First-principles data

Formula, Space group, System, Method, Calculated energy gap [eV]
In3TiSn2O6, C2/m, "C2/m ordered phase, 67% dissimilar pairs", HSE06, 0.0
Pb2Sc2S3Po2, P-3m1, -, HSE06, 0.0
Co2WSi3, P-4m2, "(001) biaxial strain, ε = -0.8%", SOGGA, 0.0
C20H16Br4FeS8Se8, P-1, "+1% uniaxial deformation along [010], cell otherwise fixed", SOGGA, 0.0